{"formula": "Pt2Be", "sg": "Cmcm", "xc": "DFT (PBEsol)", "density [g/cm³]": 17.53, "states at Fermi level [per eV per atom]": 0.43}
{"formula": "half-Heusler HfRhSb", "sg": "F-43m", "xc": "DFT (PBE)", "density [g/cm³]": 10.69, "energy above competing phases [meV/atom]": -265, "cohesive energy [eV/atom]": 5.86}
{"formula": "AlMoCl6", "sg": "R-3", "xc": "r2SCAN+U+rVV10", "density [g/cm³]": 3.02, "energy above competing phases [meV/atom]": 6}
{"formula": "BaAl2Te4", "sg": "P4/nbm", "xc": "DFT (PBE)", "density [g/cm³]": 4.58, "energy above competing phases [meV/atom]": -64, "cohesive energy [eV/atom]": 3.54}
{"formula": "ZnPd(CN)2", "sg": "Cmcm", "xc": "DFT (PBEsol)", "density [g/cm³]": 3.91, "states at Fermi level [per eV per atom]": 0.08}
{"formula": "Al(SO4)(OH)", "sg": "C2/c", "xc": "DFT (r2SCAN)", "density [g/cm³]": 3.03, "energy above competing phases [meV/atom]": -18, "cohesive energy [eV/atom]": 4.88}
{"formula": "MgVIr2", "sg": "Fm-3m", "xc": "DFT (PBE)", "density [g/cm³]": 13.27, "cohesive energy [eV/atom]": 5.77, "states at Fermi level [per eV per atom]": 1.27}
{"formula": "Na2Ni2F9", "sg": "R3", "xc": "r2SCAN+U", "density [g/cm³]": 3.61, "energy above competing phases [meV/atom]": 102}
{"formula": "rhodium oxyhydroxide (RhO(OH))", "sg": "P212121", "xc": "r2SCAN+D4", "density [g/cm³]": 6.94}
{"formula": "V6Si2B", "sg": "P-62m", "xc": "DFT (r2SCAN)", "density [g/cm³]": 5.60, "energy above competing phases [meV/atom]": 84, "cohesive energy [eV/atom]": 5.40, "states at Fermi level [per eV per atom]": 0.70}
{"formula": "ZrTi2N3I3", "sg": "Pmmn", "xc": "r2SCAN+rVV10", "density [g/cm³]": 5.10, "cohesive energy [eV/atom]": 5.31}
{"formula": "Li4YScSi3", "sg": "Pm", "xc": "DFT (PBE)", "density [g/cm³]": 2.68, "energy above competing phases [meV/atom]": 87, "cohesive energy [eV/atom]": 3.58, "states at Fermi level [per eV per atom]": 0.14}